Simulation summary

According to HSE06, PbTi$_4$O$_9$ (lead titanium oxide) in C2 has a calculated E$_{gap}$ of 4.32 eV.

According to PBEsol+D3(BJ), NaAg$_2$AlF$_6$ (sodium silver aluminum fluoride) in Fm$\bar{3}$m (at 6 GPa) has a calculated E$_{gap}$ of 2.01 eV.

According to SCAN0, Na$_2$CN$_2$ in C2/m (-1% biaxial strain in the (001) plane) (remark: doubtful: the differences between the cells may be largely numerical noise or rounding) has a calculated E$_{gap}$ of 5.13 eV.

According to N12-SX, CdHg$_3$Mg$_4$S$_2$Se$_6$ in Cm (+1% uniaxial strain along [010]) has a calculated E$_{gap}$ of 1.15 eV.